HSE06 on r2SCAN+rVV10 geometries predicts that a free-standing brookite TiO$_{2}$(010) slab with 3 cation layers (indexing cell: 9.2 × 5.4 × 5.1 Å, adsorbates: none) (remark: not checked against measurements; these methods wrongly put other TiO2 phases below rutile) has a total energy minus that of the bulk rutile (P42/mnm) phase of 391.9 meV per cation and an energy of the parent bulk crystal relative to bulk rutile (P42/mnm) of -41.7 meV per cation.